First-principles data

[rev-vdW-DF2] surface decomposition of TiF₃* to TiF₂* + F* on the Al termination of Al₃Ti(110) (remark: this method missed its lab check): forward barrier Ea,fwd, referenced to the adsorbed reactant = 0.66 eV
[rev-vdW-DF2] decomposition SiICH₂CHCH₂* → SiCH₂CHCH₂* + I* over Ni-terminated δ-Ni₂Si(100), indexed with b < a < c (remark: this method missed its lab check): forward barrier Ea,fwd, referenced to the adsorbed reactant = 0.06 eV